Computed values

formula & symmetry & case & theory & remark & result & expt. \\
\hline
delta-gallium(II) selenide & P63mc & - & MACE-MPA-0+D3(BJ) (machine-learned potential) & - & formation energy -0.60 eV per atom & GaSe (phase not stated): formation enthalpy = -35 kcal/mol (298 K, combustion calorimetry) \\
BaCa2NSb & P4/mmm & O substituting for N, 12.5% O & DFT (PBEsol) & doubtful & net spin moment of the cell 0.000 μB; largest spin moment on one atom 0.000 μB & - \\
Ta3NbO10 & Amm2 & - & DFT (PBE) & - & formation energy -2.74 eV per atom & - \\
SnGeO4 (0 0 1) surface & P21/c & 9.9 Å thick film & DFT (PBE) & - & electron affinity 6.86 eV & - \\
B2 CoTi & Pm-3m & (110) surface, 8.4 Å film & DFT (r2SCAN) & doubtful: it includes the strain energy of another functional's geometry & surface energy 2.28 J/m² & - \\
titanium(II) selenide (10-10) surface & P63/mmc & 11.6 Å thick film & optB88-vdW & - & density of states within about 0.2 eV of the Fermi level 0.954 states/eV per atom & - \\
SrLi4CTe (11-20) surface & R3m & 10.6 Å thick film & DFT (PBEsol) & doubtful: it includes the strain energy of another functional's geometry & surface energy 0.30 J/m² & - \\
ScInAl2O6 & R3 & - & DFT (LDA) & - & hole mass (harmonic mean over directions) 1.954 m_e & - \\
LaNiSi (1 1 0) surface & I41md & 4.4 Å thick film & DFT (PBE) & - & density of states within about 0.2 eV of the Fermi level 0.872 states/eV per atom & - \\
FeNi2 & I4/mmm & - & DFT (PBE) & without LO-TO splitting & highest zone-center phonon 280 cm⁻¹ & - \\
Hf2S3Se & P3m1 & - & vdW-DF-cx & - & theoretical widest gap near the Fermi level 0.658 eV; theoretical gap between filled and empty levels 0.658 eV & - \\
Si2CGe (11-20) surface & R3m & 3.4 Å thick film & DFT (PBE) & - & ionization energy 4.81 eV & - \\
NbIrSi & Pnma & (100) surface, 9.6 Å film & PW91 & - & density of states within about 0.2 eV of the Fermi level 0.499 states/eV per atom & - \\
PtSeTe & P-3m1 & - & PBE+D3(BJ) & doubtful & density of states within about 0.4 eV of the Fermi level 0.359 states/eV per atom & - \\
calcium diiodide & Pnnm & - & DFT (r2SCAN) & - & volume 41.9 Å³ per atom & - \\
CSi2 & P3m1 & (11-20) surface, 8.0 Å film & DFT (LDA) & - & theoretical band gap 0.00 eV & - \\